[DFT-PBEsol] barium tantalum niobium oxide Ba₅TaNb₃O₁₅ (P3m1, no. 156): electron effective mass m* = 0.91 mₑ
[SOGGA11] rubidium potassium platinum telluride RbKPtTe₂ (Imm2, no. 44) (remark: doubtful): electron effective mass m* = 0.53 mₑ
[rVV10] tin sesquioxide (R3̄, no. 148), nanosheet, 1L nanosheet: electron effective mass m* = 0.85 mₑ
[r²SCAN+D3(BJ)] Li₂H₆S₃O (Cm, no. 8): electron effective mass m* = 0.61 mₑ
[v2-sregTM] ordered SrSe₀.₇₅Te₀.₂₅ (Pmmm, no. 47) (remark: doubtful): electron effective mass m* = 0.39 mₑ
[WC] In3Al2N2P3 (Imm2): electron effective mass m* = 0.10 mₑ
[AM05] SrSnSeS (Cm, no. 8): electron effective mass m* = 0.26 mₑ
[r²SCAN+D3(BJ)] titanium palladium sulfide Ti₂PdS₆ (P1̄, no. 2) (remark: doubtful): electron effective mass m* = 0.39 mₑ
[DFT (r2SCAN)] In₃P₂As (P6₃mc, no. 186): electron effective mass m* = 0.05 mₑ
[r²SCAN+D3(BJ)-ATM] Ti₂GeO₆ (P4₂/mnm, no. 136): electron effective mass m* = 1.26 mₑ
[hybrid DFT (HSE06)] Ca2LaInS4 (P2/m): electron effective mass m* = 0.52 mₑ
[DFT-PBEsol] beryllium mercury selenide Be₃HgSe₄ (P4̄3m, no. 215): electron effective mass m* = 0.14 mₑ
[DFT-PBEsol] BaPbCa₂SbBiS (I4mm, no. 107): electron effective mass m* = 0.28 mₑ
[TPSS] ScSCl (Pmmn), sheet, 3 layers (remark: doubtful): electron effective mass m* = 0.81 mₑ
[SCAN] ordered VCoSi₀.₂₅Ge₀.₇₅ (P4̄3m, no. 215): electron effective mass m* = 0.43 mₑ
[DFT-PBEsol] strontium tin oxide Sr₂Sn₃O₈ (C2/m, no. 12): electron effective mass m* = 0.35 mₑ